| formula | space group | theory | result |
|---|---|---|---|
| BiMgVO5 | P21/c | r²SCAN | elastic stiffness constant C<sub>46</sub> 9.7 GPa |
| Al<sub>3</sub>CoHfRh<sub>2</sub>Zr<sub>2</sub> | Amm2 | r²SCAN | Hf 5d projected DOS at the Fermi level (states/eV per Hf atom) 0.52; Zr 4d projected DOS at the Fermi level (states/eV per Zr atom) 0.58; Co 3d projected DOS at the Fermi level (states/eV per Co atom) 0.82; Rh 4d projected DOS at the Fermi level (states/eV per Rh atom) 0.28; Al 3p projected DOS at the Fermi level (states/eV per Al atom) 0.36 |
| Na3Bi3PaSe8 | R-3m | r2SCAN+rVV10 | minimum Pa–Se interatomic distance 2.88 Å; minimum Bi–Se interatomic distance 2.94 Å; minimum Na–Se interatomic distance 3.00 Å |
| Al<sub>2</sub>CoNi | P4/mmm | r²SCAN | minimum Co–Al interatomic distance 2.47 Å; minimum Ni–Al interatomic distance 2.47 Å |
| Al<sub>4</sub>GaP<sub>5</sub> | Imm2 | r²SCAN | conduction-band effective mass 0.35 mₑ |
| BaPS<sub>4</sub>Tl | P2<sub>1</sub>/m | r2SCAN+rVV10 | shear modulus 12.4 GPa; tensile modulus 31.3 GPa; Poisson's ratio 0.26; mass density 4.45 g/cm³; bulk modulus of elasticity 20.9 GPa; A<sub>U</sub> 1.0 |
| Ca<sub>3</sub>GaO | Pm-3m | r²SCAN | average volume per atom 21.7 A^3/atom |
| Cu2CdSiS4 | Pmn21 | r²SCAN | elastic stiffness constant C<sub>44</sub> 26.0 GPa; elastic stiffness constant C<sub>55</sub> 27.3 GPa; elastic stiffness constant C<sub>66</sub> 28.5 GPa |